At the transition-state theory on r2SCAN+rVV10 level, the reaction O-H* + CoCp2 → O-Co(C5H5)* + CpH (CoCp2 = bis(cyclopentadienyl)cobalt) at a full inhibitor layer of bis(dimethylamino)dimethylsilane (bound by SiMe2(NMe2)2 + H* → SiC4H12N* + C2H7N; 2.1 per nm²) on a-SiO2 with a surface OH coverage of 4.1 per nm² (1.45 nm² supercell, gas pressure 10 Pa) (remark: not checked against measurements; one patch of a glass that a learned potential made; the slab has a lower form; with estimated vibrations) shows a log₁₀ of the net reaction rate per surface site (s⁻¹) at 150 °C, side reactions ignored of -22.9, a log₁₀ of the net reaction rate per surface site (s⁻¹) at 250 °C, side reactions ignored of -18.7 and a log₁₀ of the net reaction rate per surface site (s⁻¹) at 350 °C, side reactions ignored of -15.9.